{"compound": "orthorhombic lithium copper oxide (Li2CuO2)", "space_group": "Immm", "system": "Li_i (q = 0) defect, 25-atom cell, from the pure elements", "method": "r2SCAN+D4", "remark": "doubtful: it includes the strain energy of another functional's geometry", "E_f [eV]": -0.1}
{"compound": "hexagonal titanium tantalum silicide (TiTaSi2)", "space_group": "P-6m2", "system": "V_Ta (q = 0) defect, 36-atom cell, from the pure elements", "method": "GGA-PBEsol", "remark": "doubtful", "E_f [eV]": 2.1}
{"compound": "orthorhombic Pb2 S1 Se1", "space_group": "Pmmm", "system": "V_Se (q = 0) defect, under +0.75% of biaxial strain in the (100) plane ({110} on the underlying cubic axes), 32-atom cell, from the pure elements", "method": "GGA-PBE", "E_f [eV]": 2.0}
{"compound": "trigonal hafnium zirconium tin sulfide (HfZrSn2S8)", "space_group": "P3m1", "system": "H_i (q = 0) defect, 36-atom cell, from the pure elements", "method": "GGA-PBE", "remark": "doubtful: it includes the strain energy of another functional's geometry", "E_f [eV]": 0.7}
{"compound": "trigonal indium gallium nitride (InGaN2)", "space_group": "P3m1", "system": "In_Ga (q = 0) defect, 36-atom cell, from the pure elements", "method": "r2SCAN+D4", "remark": "doubtful: it includes the strain energy of another functional's geometry", "E_f [eV]": 0.8}
{"compound": "rhombohedral yttrium scandium indium nitride (Y2ScInN4)", "space_group": "R3m", "system": "In_Y (q = 0) defect (site 1 of 2), 32-atom cell, from the pure elements", "method": "AM05", "remark": "doubtful: it includes the strain energy of another functional's geometry", "E_f [eV]": 4.1}
{"compound": "BiSbN2F2", "space_group": "C2/c", "system": "neutral Sb vacancy, 24-atom cell, from the pure elements", "method": "PET-OMat-S+D3(BJ) (machine-learned potential)", "E_f [eV]": 7.9}
{"compound": "AlB2-type YB2", "space_group": "P6/mmm", "system": "V_Y (q = 0) defect, 24-atom cell, Y-rich", "method": "MACE-MPA-0 (machine-learned potential)", "E_f [eV]": 3.7}
{"compound": "α-ZrSi", "system": "O_i (q = 0) defect, 32-atom cell, Si-rich", "method": "r²SCAN", "remark": "doubtful: it includes the strain energy of another functional's geometry", "E_f [eV]": -1.8}
{"compound": "hexagonal tungsten molybdenum sulfide (WMoS4)", "space_group": "P-6m2", "system": "V_S (q = 0) defect (next to 3 W), 24-atom cell, from the pure elements", "method": "PBE+D3(BJ)", "E_f [eV]": 3.5}
{"compound": "tetragonal As1 Ga3 Sb2", "space_group": "I-4m2", "system": "Sb_Ga (q = 0) defect (next to 4 Sb), 30-atom cell, from the pure elements", "method": "DFT-LDA", "remark": "doubtful: it includes the strain energy of another functional's geometry", "E_f [eV]": 1.7}
{"compound": "cubic cesium potassium chloride (CsK3Cl4)", "space_group": "Pm-3m", "system": "V_Cl (q = 0) defect (next to 6 K), 32-atom cell, from the pure elements", "method": "r²SCAN", "remark": "doubtful: it includes the strain energy of another functional's geometry", "E_f [eV]": 4.7}